Calculated properties

reaction Ti(CH3)2Cp2* → Ti(CH3)2(Cp)* + (Cp)* on Si-terminated C54-TiSi2(111) precovered with 2.8 (Cp) per nm², surface cell area 1.82 nm² / RPBE//rev-vdW-DF2 / energy of the transition state relative to the gas-phase reactant: 3.63 eV / energy of the transition state less that on the clean surface, both relative to the gas: 1.72 eV